derived from a calculation of effective masses (r2SCAN on HSE06+D3's structure, without spin-orbit coupling) gives wurtzite indium(III) phosphide [P6₃mc] a contrast between the preferred directions of electrons and holes with the r2SCAN functional of 2.0.